compound, space group, functional, result
low-temperature orthorhombic lanthanum cuprate, -, r²SCAN, mh* along c 0.40 m0; mh* (∥ a) 2.5 m0; b-axis hole effective mass 10 m0
Ge5 Nb4 Pt5, "I-4, No. 82", r²SCAN, valence-band hole effective mass within the ab plane 4.7 m0; mh* along c 0.90 m0